First-principles data

Q: What does a mean-field microkinetic model on r2SCAN+rVV10//rev-vdW-DF2 (worse than guessing on published processes) give for Mo growth on Mo(110) by thermal ALD with CpMo(η³-allyl)(CO)2 as the precursor and HI followed by H<sub>2</sub> as co-reactants (doses: 10 Pa for 2 s then 100 Pa for 10 s then 100 Pa for 10 s, with 5 s purges) (remark: this model missed its lab check; the precursor already loosens a ligand as it lands; the model has no sink for the precursor's carbon, so any that stays limits growth; no growth of Mo, with solid C favoured; that may be false, as this functional puts deposition too far uphill)?
A: The net GPC (Mo, 100 °C) is 0.00 atoms/nm².

Q: What does a mean-field microkinetic model on rev-vdW-DF2 (worse than guessing on published processes) give for thermal ALD of MoSi2 on Si-terminated tetragonal MoSi2(112) from MoH2Cp2, then Si2H6 (doses: 10 Pa for 2 s then 100 Pa for 10 s, with 5 s purges) (remark: this model missed its lab check; growth from the precursor alone may be false; the model has no sink for the precursor's carbon, so any that stays limits growth; saturation is unsure, as dense layers rebuild the surface; no growth of MoSi2, with solid SiC favoured; that may be false, as this functional puts deposition too far uphill)?
A: The net GPC (Mo, 200 °C) is 0.00 atoms/nm², the net GPC (Si, 200 °C) is 0.00 atoms/nm², the net GPC (Mo, 300 °C) is 0.00 atoms/nm², the net GPC (Si, 300 °C) is 0.00 atoms/nm², the net GPC (Mo, 400 °C) is 0.00 atoms/nm² and the net GPC (Si, 400 °C) is 0.00 atoms/nm².

Q: What does a mean-field microkinetic model on rev-vdW-DF2 (worse than guessing on published processes) give for thermal ALD, film: Mo<sub>3</sub>Si, starting surface: Mo<sub>3</sub>Si(110), Si-terminated, pulse sequence: MoBr<sub>4</sub>, SiH<sub>4</sub>, H<sub>2</sub> (doses: 10 Pa for 2 s then 100 Pa for 10 s then 100 Pa for 10 s, with 5 s purges) (remark: this model missed its lab check; growth from the precursor alone may be false; some by-products' volatility is assumed; self-limited growth, off the film's composition; the amount may depend on the film's assumed reach)?
A: The net GPC (Mo, 300 °C) is 21 atoms/nm², the net GPC (Si, 300 °C) is 43 atoms/nm², the net GPC (Mo, 400 °C) is 22 atoms/nm² and the net GPC (Si, 400 °C) is 45 atoms/nm².